According to HSE, Zn_{Si}-F_{i} in c-silicon (charge 0, spin 1/2, about Cs symmetry, nucleus: Si with 1 Zn at 2.32 Å and 3 Si at 2.32 to 2.35 Å, 4.12 Å from the atom with the most spin, mean of 2 alike) (remark: the isotropic part lacks core polarization) has a ²⁹Si principal hyperfine coupling constant (smallest in magnitude) of -5.09 MHz, an intermediate-magnitude principal value of the ²⁹Si hyperfine tensor of -6.06 MHz and a largest-magnitude principal component of A(²⁹Si) of -24.5 MHz.
At the HSE level, V_{C}-V_{Si} in 3C-silicon carbide [F-43m, #216] (3C polytype, charge +1, spin 3/2, about C3v symmetry, nucleus: Si with 4 C at 1.84 to 1.89 Å, 1.84 Å from the atom with the most spin, mean of 6 alike) (remark: a state with opposed spins is lower; not HSE06's ground state; the isotropic part lacks core polarization) shows a ²⁹Si principal hyperfine coupling constant (smallest in magnitude) of 10.5 MHz, an intermediate-magnitude principal value of the ²⁹Si hyperfine tensor of 10.8 MHz and a largest-magnitude principal component of A(²⁹Si) of 11.3 MHz.